Simulation summary

rev-vdW-DF2//r2SCAN+rVV10 gives the reaction O-[C3H7Cl2Si]* + HfCp(NMe2)3 → O-Hf(C5H5)(NMe2)2* + [C3H7Cl2Si]NMe2* (HfCp(NMe2)3 = (cyclopentadienyl)tris(dimethylamido)hafnium) at a full inhibitor layer of trichloro(propyl)silane (bound by Si(nPr)Cl3 + H* → SiC3H7Cl2* + HCl; 2.5 per nm²), less one molecule per cell, on a-HfO2 (6.7 OH/nm²) (simulation cell cross-section 1.19 nm²) (remark: not checked against measurements; one patch of a glass that a learned potential made) an apparent activation energy relative to the separated reactants of 1.26 eV and an energy barrier with respect to the adsorbed state of 2.23 eV.

DFT-PBEsol gives the solute element Mn at the (111)-oriented free surface of copper (Fm-3m) ((557) vicinal, no reconstruction, ⟨110⟩/{100} steps, terrace width 12.4 Å, Mn–Mn separation 7.6 Å parallel to the step, energy zero: Mn_Cu in the surface layer at mid-terrace) (remark: not checked against measurements) a site energy for substitution of a step-edge Cu atom of 0.07 eV, a site energy E_site of an impurity substituting for an outermost-layer Cu atom at the bottom of the step of -0.03 eV, an energy of the adatom site at the step, with the extra Cu atom at its bulk chemical potential of 0.33 eV and an E_site (solute adatom on the terrace, μ_Cu = E_bulk per atom) of 1.05 eV.

rev-vdW-DF2 gives the reaction SiCl* → Cl* + Si* on Si-terminated TiSi(210) (axes b < c < a) (remark: not checked against measurements) a reaction energy relative to isolated adsorbed species, without coadsorbate interactions of -0.25 eV.

DFT (r2SCAN) gives an In atom (bonded to 6 O; 2.81 Å from the defect) at an O vacancy holding one H (charge -1; as H on metal; the missing O was bonded to 3 In and 1 Zn; nearest metals Zn at 1.8 Å, In at 1.8 Å, In at 2.2 Å, Zn at 2.9 Å and In at 3.2 Å) in amorphous oxide of In and Zn in the atomic ratio 2:1 (remark: such values missed their lab check, which had only other elements; a learned potential made the glass; it may ionize in a larger cell; metals trap two of the electrons, and in HSE06 such forms are almost never as stable as charge +1; the sign means little, as η is near 1) a ¹¹⁵In C_Q of 255 MHz and a quadrupole asymmetry parameter η of 0.95.

DD-PBE0 + transition-state theory with r2SCAN prefactors gives interstitial H in amorphous InGaZnO4 of low density (5.24 g/cm³) (mean over samples) (remark: a learned potential made the glass; the activation energy is too high, to judge by measurements) a base-10 logarithm of the defect diffusivity in cm²/s at 100 °C, Fermi energy at the conduction band edge, with trapping at charge -1 of -24.5, a base-10 logarithm of the defect diffusivity in cm²/s at 200 °C, Fermi energy at the conduction band edge, with trapping at charge -1 of -19.6, a base-10 logarithm of the defect diffusivity in cm²/s at 300 °C, Fermi energy at the conduction band edge, with trapping at charge -1 of -16.4 and a base-10 logarithm of the defect diffusivity in cm²/s at 400 °C, Fermi energy at the conduction band edge, with trapping at charge -1 of -14.1.

LAK gives YB12 (Fm-3m) (r2SCAN structure) a Fermi velocity averaged over the Fermi surface of 11.1 ×10⁵ m/s.

r2SCAN with semicore states gives an O atom (bonded to 3 In and 1 Ga at 2.06 to 2.28 Å) in amorphous In-Ga-Zn oxide (In:Ga:Zn = 2:1:1) (defect-free, quenched sample 1) (remark: such values missed their lab check; a learned potential made the glass) a ¹⁷O quadrupolar coupling constant C_Q of -1.88 MHz.

rev-vdW-DF2 gives the reaction C2H4* → 2 CH2* on Ni-terminated δ-Ni2Si(100) (axes b < a < c) (remark: this method missed its lab check) an E_TS − E_IS, with the adsorbed reactant as initial state of 1.78 eV and a transition-state energy referenced to the vapor-phase reactant of 0.43 eV.

r2SCAN+rVV10//rev-vdW-DF2 predicts that the reaction Ir(acac)(CO)2* → Ir(CH3C(O)CHC(CH2)O)(CO)2* + H* on Si-terminated IrSi(011) (axes b < a < c) (acac: acetylacetonate) (remark: this method puts whole depositions too far uphill; a bond is so stretched that an adsorbate may be little more than its pieces) has a reaction energy relative to isolated adsorbed species, without coadsorbate interactions of -0.50 eV.

DFT (r2SCAN) predicts that one impact of a neutral 25 eV Ar atom on bare Ge(100), with buckled dimers (p(2×2)) (incident along the normal, on a line that passes 0.78 Å from Ge 3.0 Å below the top and 1.28 Å from Ge 4.4 Å below the top, slab at 0 K, at the moment of the greatest force on the projectile) (remark: not checked against measurements; one trajectory, not a mean) has a PE vs. resting slab + distant projectile of 13.42 eV.

r2SCAN+rVV10 gives zinc blende AlN with Er on 25% of the cation sites (stress-free, one quasi-random Al36Er12N48 cell) (remark: the same calculation in HSE06 missed its lab check; 4f levels left out) a computed energy gap (counting any defect levels) of 3.26 eV.

CCSD(T)//ωB97X-D3(BJ) gives the gas-phase dissociative electron attachment e⁻ + GaH2Et → GaH2⁻ + C2H5 (remark: not checked against measurements) a thermochemical threshold at 0 K of 1.86 eV.